First-principles data

Calculations on diffusion of the pair of substitutional Cu and a vacancy on N sites along the Σ13 (510)[001] symmetric tilt grain boundary in rock-salt TiN with r2SCAN (remark: not checked against measurements) yield a segregation energy relative to the same defect in bulk TiN (negative = favourable) of -4.23 eV.